First-principles data

[LDA] Al6Te2Se3S [P3m1], -2% biaxial strain in the (0001) plane: theoretical band gap = 0.63 eV
[GLLB-SC] hexagonal Na3Ba3Sb2Bi [P-62m, hexagonal], +3.6% shear strain between [11-20] and [0001]: theoretical band gap = 1.86 eV
[HSE12s] Zr2HfTaC2N2 [C2/m]: theoretical band gap = 0.00 eV
[HISS+SOC] HfZr5GaSb2 [Amm2], -1% biaxial strain in the (001) plane: theoretical band gap = 0.00 eV
[LDA (VWN)] cubic AuEu2Ge [Fm-3m, cubic], +0.75% shear strain between [001] and [110]: theoretical band gap = 0.00 eV
[HSE06@PBE] monoclinic ordered InTa0.5Nb0.5O4 [P2, monoclinic], +1.2% biaxial strain in the (010) plane: theoretical band gap = 5.17 eV
[GW (G₀W₀@PBE)] tetragonal AgRb5O2Se [P4/mmm, tetragonal]: theoretical band gap = 2.56 eV
[evGW@r²SCAN] trigonal GaAgP2Se6 [P-31c, trigonal]: theoretical band gap = 1.76 eV; vs expt.: GaAgP2Se6 (α, orthorhombic, Pbca): band gap 2.6 eV
[HSE] Ga3B3As4Sb2 [P3m1], -3.6% biaxial strain in the (0001) plane: theoretical band gap = 0.00 eV
[HSE] BaAgAl6 [P4/mmm]: theoretical band gap = 0.00 eV
[HSE] orthorhombic Pb6Ba [Cmcm, orthorhombic]: theoretical band gap = 0.00 eV
[PBEsol+DMFT] fluorite-type FeSi2, +1.5% biaxial strain in the (111) plane: theoretical band gap = 0.00 eV; vs expt.: unstrained FeSi2 (β, orthorhombic, Cmce): band gap 0.87 eV (298 K, direct)
[HSE] GaB3N2P2, freestanding sheet: theoretical band gap = 2.60 eV
[HSE06+D3(BJ)] trigonal ordered NbS0.5Se1.5 [P3m1, trigonal]: theoretical band gap = 0.00 eV
[TASK] trigonal ordered Zn0.5Hg0.5S0.5Se0.5 [P3m1, trigonal], -1.5% biaxial strain in the (10-10) plane: theoretical band gap = 1.33 eV
[HSE] rhombohedral MoTi3C3N [R3m, rhombohedral], -2.25% biaxial strain in the (10-10) plane: theoretical band gap = 0.00 eV